gas-phase dissociative electron attachment e⁻ + Ir(Me-amd)(C2H4)2 → Ir(C2H4)2 + Me-amd⁻, Me-amd: N,N'-dimethylacetamidinato | B2GP-PLYP-D3(BJ)//ωB97X-D3(BJ) (remark: not checked against measurements) | 0 K thermochemical threshold energy: 2.03 eV
the gas-phase dissociative ionization e⁻ + SiEtF3 → SiF3 + C2H5⁺ + 2 e⁻ | PBE0-D3(BJ)//ωB97X-D3(BJ) (remark: not checked against measurements) | 0 K thermochemical threshold energy: 12.17 eV
gas-phase dissociative attachment (e + SnH3(SH) → SH + SnH3⁻) | ωB97M-V//ωB97X-D3(BJ) (remark: not checked against measurements) | 0 K thermochemical threshold energy: 1.24 eV
gas-phase EI fragmentation TaHF3 + e⁻ → [TaHF2]⁺ + F + 2e⁻ | r2SCAN-D4//ωB97X-D3(BJ) (remark: not checked against measurements) | 0 K thermochemical threshold energy: 14.21 eV
gas-phase electron-impact dissociative ionization PdF2 + e⁻ → F⁺ + PdF + 2e⁻ | ωB97M-V//ωB97X-D3(BJ) (remark: not checked against measurements; a ground state's spin is unsure) | 0 K thermochemical threshold energy: 20.37 eV
gas-phase dissociative electron attachment e⁻ + Fe(CO)3(NMe3) → Fe(CO)2(NMe3)⁻ + CO | B2GP-PLYP-D3(BJ)//ωB97X-D3(BJ) (remark: not checked against measurements; the double hybrid and the other functionals disagree; spin-contaminated; a ground state's spin is unsure) | 0 K thermochemical threshold energy: 2.19 eV
gas-phase dissociative ionization e⁻ + W(NtBu)2(NMe2) → W(NtBu)2 + NMe2⁺ + 2 e⁻ | B2GP-PLYP-D3(BJ)//ωB97X-D3(BJ) (remark: not checked against measurements; a ground state's spin is unsure; the ion is taken intact, though it has a lower isomer) | 0 K thermochemical threshold energy: 12.82 eV
electron-impact ion-pair formation from gas-phase Mo(CO)(N2) producing Mo(N2)⁻ and CO⁺ | ωB97M-V//ωB97X-D3(BJ) (remark: not checked against measurements; a ground state's spin is unsure) | 0 K thermochemical threshold energy: 14.52 eV
gas-phase electron-impact dissociative ionization PCl2(SH) + e⁻ → Cl⁺ + PCl(SH) + 2e⁻ | ωB97M-V//ωB97X-D3(BJ) (remark: not checked against measurements) | 0 K thermochemical threshold energy: 16.28 eV
gas-phase ionizing electron–BCl2(O2CH) collision yielding BCl2 + O2CH⁺ + 2e (fragment ion rearranged) | B2GP-PLYP-D3(BJ)//ωB97X-D3(BJ) (remark: not checked against measurements) | 0 K thermochemical threshold energy: 13.05 eV
the gas-phase ion-pair formation e⁻ + AlH2Me → AlH2⁺ + CH3⁻ + e⁻ | r2SCAN-D4//ωB97X-D3(BJ) (remark: not checked against measurements) | 0 K thermochemical threshold energy: 10.64 eV
gas-phase dissociative attachment (e + SiF(OH)2 → OH + SiF(OH)⁻) | CCSD(T)//ωB97X-D3(BJ) (remark: not checked against measurements) | 0 K thermochemical threshold energy: 3.47 eV
gas-phase dissociative ionization e⁻ + Ir(acac)(C2H4) → Ir(acac)⁺ + C2H4 + 2 e⁻, acac: acetylacetonato | ωB97M-V//ωB97X-D3(BJ) (remark: not checked against measurements) | 0 K thermochemical threshold energy: 9.21 eV
gas-phase negative ion formation via e⁻ + RhOI → RhI⁻ + O | PBE0-D3(BJ)//ωB97X-D3(BJ) (remark: not checked against measurements) | 0 K thermochemical threshold energy: 2.06 eV
gas-phase electron-impact dissociative ionization ClNO + e⁻ → O⁺ + NCl + 2e⁻ | B2GP-PLYP-D3(BJ)//ωB97X-D3(BJ) (remark: not checked against measurements) | 0 K thermochemical threshold energy: 18.84 eV
the gas-phase dissociative ionization e⁻ + Si(OH)3(OEt) → Si(OH)3 + OEt⁺ (rearranged) + 2 e⁻ | r2SCAN-D4//ωB97X-D3(BJ) (remark: not checked against measurements) | 0 K thermochemical threshold energy: 11.36 eV